Computed values

gas-phase dissociative ionization e⁻ + HCOOMe → CH3OCO + H⁺ + 2 e⁻, parent molecule: methyl formate; B2GP-PLYP-D3(BJ)//ωB97X-D3(BJ) (remark: this method's mean absolute error is over its lab check's limit); 0 K thermochemical limit for the reaction 17.71 eV
the gas-phase dissociative electron attachment e⁻ + AlH(NMe2)2 → AlH(NMe2) + NMe2⁻; B2GP-PLYP-D3(BJ)//ωB97X-D3(BJ) (remark: not checked against measurements); 0 K thermochemical limit for the reaction 3.44 eV
process PH(g) + e⁻ → P⁺(g) + H(g) + 2e⁻; CCSD(T)//ωB97X-D3(BJ) (remark: not checked against measurements); 0 K thermochemical limit for the reaction 13.47 eV
gas-phase dissociative electron attachment e⁻ + GeMe3Br → GeMe2Br⁻ + CH3; PBE0-D3(BJ)//ωB97X-D3(BJ) (remark: not checked against measurements); 0 K thermochemical limit for the reaction 1.29 eV
gas-phase dissociative ionization e⁻ + TiF4(NMe3) → TiF3(NMe3)⁺ + F + 2 e⁻; B2GP-PLYP-D3(BJ)//ωB97X-D3(BJ) (remark: not checked against measurements); 0 K thermochemical limit for the reaction 12.00 eV
gas-phase dissociative ionization e⁻ + InMe2(NH2) → InMe(NH2) + CH3⁺ + 2 e⁻; r²SCAN-D4//ωB97X-D3(BJ) (remark: not checked against measurements); 0 K thermochemical limit for the reaction 12.59 eV
electron-induced fragmentation of a free Rh(N₂) molecule into a singly charged rhodium cation, neutral N₂ and 2 outgoing electrons; PBE0-D3(BJ)//ωB97X-D3(BJ) (remark: not checked against measurements; an atom's spin-orbit lowering may be too small); 0 K thermochemical limit for the reaction 8.40 eV
Si⁻ + SiH₃O channel in DEA to Si(OSiH₃) in the gas phase; CCSD(T)//ωB97X-D3(BJ) (remark: not checked against measurements); 0 K thermochemical limit for the reaction 3.82 eV
gas-phase dissociative ionization e⁻ + ZnCl(NEtMe) → Zn(NEtMe) + Cl⁺ + 2 e⁻; ωB97M-V//ωB97X-D3(BJ) (remark: not checked against measurements); 0 K thermochemical limit for the reaction 17.64 eV
gas-phase ion-pair dissociation e⁻ + SiHCl₂Br → SiCl₂Br⁺ + H⁻ + e⁻; CCSD(T)//ωB97X-D3(BJ) (remark: not checked against measurements); 0 K thermochemical limit for the reaction 10.90 eV
dissociative ionization of gaseous MoS by electron impact to give Mo + S⁺ + 2 e⁻; CCSD(T)//ωB97X-D3(BJ) (remark: not checked against measurements); 0 K thermochemical limit for the reaction 13.98 eV
gas-phase dissociative electron attachment e⁻ + GeMe3(NSi2H6) → GeMe2(NSi2H6) + CH3⁻; r²SCAN-D4//ωB97X-D3(BJ) (remark: not checked against measurements); 0 K thermochemical limit for the reaction 3.26 eV
gas-phase dissociative ionization e⁻ + TiCl3(StBu) → TiCl2(StBu)⁺ + Cl + 2 e⁻; PBE0-D3(BJ)//ωB97X-D3(BJ) (remark: not checked against measurements); 0 K thermochemical limit for the reaction 11.35 eV
gas-phase ion-pair dissociation e⁻ + GeHBr → GeBr⁺ + H⁻ + e⁻; r²SCAN-D4//ωB97X-D3(BJ) (remark: not checked against measurements); 0 K thermochemical limit for the reaction 9.41 eV
electron-attachment-induced fragmentation of vapor-phase NHCl into NH⁻ and neutral Cl; r²SCAN-D4//ωB97X-D3(BJ) (remark: not checked against measurements); 0 K thermochemical limit for the reaction 2.47 eV
electron-attachment-induced fragmentation of vapor-phase MoHF₃ into MoF₃⁻ and neutral H; ωB97M-V//ωB97X-D3(BJ) (remark: not checked against measurements; a ground state's spin is unsure); 0 K thermochemical limit for the reaction 1.24 eV